Calculated properties

At the rev-vdW-DF2 level, Al(CH3)I adsorbed on Al-terminated θ-CuAl2(001) shows a shortest bond from adsorbate Al to surface Al of 2.60 Å, a shortest bond from adsorbate I to surface Al of 2.80 Å, a Al-C bond length within the adsorbate of 1.97 Å, a C-H bond length within the adsorbate of 1.10 Å and a Al-I bond length within the adsorbate of 2.72 Å.